[DFT (r2SCAN)] tetragonal (P42/nmc) Hf0.5Zr0.5O2 with Zn on 6.25% of the cation sites and W on 6.25% of the cation sites, stress-free, one quasi-random Hf14Zr14Zn2W2O64 cell (remark: the same calculation in r2SCAN+rVV10 missed its lab check; the tetragonal cell is distorted, and is tetragonal only on average; the cell is held, and may deform if free; linear only in small fields; functionals disagree widely): mean static permittivity (at fixed strain) = 34.2, lowest principal static permittivity (at fixed strain) = 19.0, middle principal static permittivity (at fixed strain) = 36.0, highest principal static permittivity (at fixed strain) = 47.4
[DFT (LDA)] perovskite-phase CaTiO3 with Na occupying 4 of the Ca sites and Ta occupying 4 of the Ti sites in 8 formula units, one SQS supercell relaxed to zero stress, P1 symmetry, apc ≤ bpc ≤ cpc, monodomain, fixed-strain response at T = 0 K (remark: the same calculation in r2SCAN+rVV10 missed its lab check; the perovskite cell's tilts and polarity may come from its cation order; the cell is polar, so this may be a frozen ferroelectric's response; r2SCAN+rVV10 overestimates undoped CaTiO3's permittivity): mean static permittivity = 83.1, static permittivity along a = 90.9, static permittivity along b = 83.8, static permittivity along c = 74.5
[DFT (LDA)] perovskite CaTiO3 with 1 Cd for Ca in 8 formula units, stress-free, space group Pm, pseudocubic axes a ≤ b ≤ c, single domain at 0 K and fixed strain (remark: the same calculation in r2SCAN+rVV10 missed its lab check; the perovskite cell's tilts and polarity may come from its cation order; the cell is polar, so this may be a frozen ferroelectric's response; r2SCAN+rVV10 overestimates undoped CaTiO3's permittivity): mean static permittivity = 139, static permittivity along a = 142, static permittivity along b = 155, static permittivity along c = 120
[DFT (LDA)] periodic (111) heterostructure of alternating SrZrO3 and BaZrO3 perovskite layers, 3:1 cation-plane layering, stress-free cell, P21 symmetry, pc axes with a ≤ b ≤ c, single domain at 0 K under fixed strain (remark: not checked against measurements; the cell is polar, so this may be a frozen ferroelectric's response): mean static permittivity = 35.3, static permittivity normal to the layers = 37.6, static permittivity along a = 37.0, static permittivity along b = 34.5, static permittivity along c = 34.5
[DFT (PBEsol)] monoclinic (P21/c) Hf0.25Zr0.75O2 with Al on 6.25% of the cation sites and compensating vacancies on 1.56% of the O sites, stress-free, one quasi-random Zr23Hf7Al2O63 cell: mean static permittivity (at fixed strain) = 19.4, lowest principal static permittivity (at fixed strain) = 16.3, middle principal static permittivity (at fixed strain) = 19.9, highest principal static permittivity (at fixed strain) = 21.9
[r2SCAN+rVV10] C-doped monoclinic HfO2 (P21/c) with C on 1.56% of anion sites and charge-compensating vacancies on 1.56% of O sites, Hf32CO62 periodic cell, no epitaxial constraint, relaxed lattice: mean static permittivity (at fixed strain) = 17.3, lowest principal static permittivity (at fixed strain) = 14.7, middle principal static permittivity (at fixed strain) = 18.0, highest principal static permittivity (at fixed strain) = 19.1
[DFT (PBEsol)] perovskite NaTaO3, (111) film at -2% biaxial strain, space group P21/c, pseudocubic axes a ≤ b ≤ c, single domain at 0 K and fixed strain (remark: the same calculation in r2SCAN+rVV10 missed its lab check; the soft mode is very sensitive to the pseudopotentials): mean static permittivity = 112, static permittivity normal to the film = 146, static permittivity along a = 98.9, static permittivity along b = 118, static permittivity along c = 118
[r2SCAN+rVV10] P21/c HfO2 with 6.25% of the cations replaced by Ba, charge-balanced by O vacancies at 3.12% site concentration, lattice-matched to the polar phase's (001) plane under -2% biaxial strain, own minimum-energy orientation, cation disorder from a single Hf30Ba2O62 SQS (remark: not checked against measurements; the monoclinic phase is strongly distorted): mean static permittivity (at fixed strain) = 21.3, static permittivity normal to the film (at fixed strain, with its long axis along the film's normal and its twofold axis in the film's plane) = 17.8, mean optical permittivity = 4.54, lowest principal static permittivity (at fixed strain) = 15.9, middle principal static permittivity (at fixed strain) = 18.6, highest principal static permittivity (at fixed strain) = 29.5